[DD-PBE0 on r2SCAN geometries] Li_i in amorphous SrTiO3, total charge +1, EF halfway between the band edges, sample mean over cells with the metal at each cell's lowest-energy site (remark: not checked against measurements; a learned potential made the glass): dissolution energy with respect to a free Li atom = -4.16 eV
[r2SCAN meta-GGA] WSi2 (space group I4/mmm), Li on Si's site (remark: not checked against measurements; may not be converged with the cell's size): dissolution energy of Li with elemental bulk Li and Si as reference states = 0.69 eV